Calculated properties

Formula & System & Functional & Remark & EA [eV] \\
\hline
gallium(II) sulfide (GaS) & two-dimensional crystal, bilayer, parallel stacking, S over Ga & r2SCAN+D3(BJ) & - & 3.86 \\
GaInSSe & two-dimensional crystal, two monolayers stacked with a 180° twist, selenium above indium & RPBE+D3 & doubtful & 4.98 \\
tin disulfide (SnS$_{2}$) & two-dimensional crystal, parallel bilayer, S-on-S stacking & PBE+D3(BJ) & - & 5.30 \\
BiSbSe2Te & sheet, two layers, turned 180°, Se over Se & LDA & doubtful & 4.95 \\
SnSSe & two-dimensional crystal & r2SCAN+D3(BJ) & doubtful & 5.04 \\
LaLuGeI2 & sheet, two layers, parallel, I over I & HSE06 & doubtful: the run may have ended in a false, metastable or unconverged electronic or spin state & 4.03 \\
MoTe2 & sheet & rev-vdW-DF2 & - & 3.97 \\
indium monoselenide (InSe) & two-dimensional crystal, 2L, θ = 180°, Se atop Se & HSE06 & - & 4.21 \\